{"compound": "TiCoNi₂", "space_group": "#139", "method": "DFT-r2SCAN", "titanium site moment [Bohr magnetons]": -0.35, "cobalt site moment [Bohr magnetons]": 1.51, "nickel site moment [Bohr magnetons]": 0.37}
{"compound": "Pd2Pt3Ga8", "space_group": "Cmmm", "method": "DFT-r2SCAN", "imaginary dielectric function ε2 (interband only) at 3 eV": 12, "imaginary dielectric function ε2 (interband only) at 5 eV": 6.0}
{"compound": "La₄BiNS₂", "space_group": "#63", "method": "r2SCAN+rVV10", "distance between the nearest lanthanum and nitrogen atoms [Å]": 2.29, "distance between the nearest lanthanum and sulfur atoms [Å]": 2.93, "distance between the nearest lanthanum and bismuth atoms [Å]": 3.35}
{"compound": "Bi₂InS₄Cl", "space_group": "#12", "method": "r2SCAN+rVV10", "size of the In NMR quadrupolar coupling CQ [MHz]": 90.7, "position of the highest-frequency peak in the indium NQR spectrum [MHz]": 14.5, "Vzz at the Cl nucleus [×10²¹ V/m²]": -7.93, "asymmetry parameter of the electric field gradient at Cl": 0.56, "size of the Cl NMR quadrupolar coupling CQ [MHz]": 15.7, "position of the highest-frequency peak in the chlorine NQR spectrum [MHz]": 8.23}
{"compound": "Y₄NiMn₃O₁₂", "space_group": "#2", "method": "r2SCAN+U", "bulk modulus K [GPa]": 184}
{"compound": "MgIn₆WO₁₂", "space_group": "#2", "method": "r2SCAN+U", "mean combined spin moment of each W atom and the polarization it induces [Bohr magnetons]": 2}
{"compound": "Ba₂CaSb₂", "space_group": "#14", "method": "r2SCAN+rVV10", "energy above the hull (EAH) [meV atom⁻¹]": 14, "cohesive energy [eV atom⁻¹]": 3.73, "density [g/cm³]": 4.49, "formation energy with SOC [eV atom⁻¹]": -1.278}
{"compound": "YHfPt4Si2", "space_group": "Amm2", "method": "DFT-r2SCAN", "ΔEf [eV atom⁻¹]": -1.16}
{"compound": "Sc2AgAu", "space_group": "Fm-3m", "method": "DFT-r2SCAN", "wavelength of the reflectance dip [nm]": 530, "R_min at the reflectivity dip [%]": 26}
{"compound": "Ca₂PtCuN", "space_group": "#123", "method": "DFT-r2SCAN", "real part ε1 of the complex permittivity for 633 nm light": 14, "ε″(633 nm)": 19}
{"compound": "BaCoPuO₆", "space_group": "#163", "method": "r2SCAN+U", "plutonium site moment [Bohr magnetons]": 1.20, "oxygen site moment [Bohr magnetons]": -0.07}
{"compound": "ScRu₂Si", "space_group": "#63", "method": "DFT-r2SCAN", "g(EF) [per eV per atom]": 0.46}
{"compound": "ordered HgTe₀.₈Se₀.₂", "space_group": "#160", "method": "r2SCAN+rVV10", "distance between the nearest mercury and selenium atoms [Å]": 2.66, "distance between the nearest mercury and tellurium atoms [Å]": 2.81}
{"compound": "BaMn(CO₃)F₂", "space_group": "#176", "method": "DFT-HSE06", "theoretical energy gap [eV]": 5.70}
{"compound": "Cu₃N", "space_group": "#221", "method": "DFT-r2SCAN", "mean Cu Bader volume [Å3]": 15.1, "mean N Bader volume [Å3]": 9.1}
{"compound": "CuAsTe", "space_group": "Pnma", "method": "DFT-r2SCAN", "imaginary dielectric function ε2 (interband only) at 0.5 eV": 21, "imaginary dielectric function ε2 (interband only) at 0.75 eV": 13, "imaginary dielectric function ε2 (interband only) at 1 eV": 13, "imaginary dielectric function ε2 (interband only) at 1.25 eV": 11, "imaginary dielectric function ε2 (interband only) at 1.5 eV": 11, "imaginary dielectric function ε2 (interband only) at 2 eV": 12}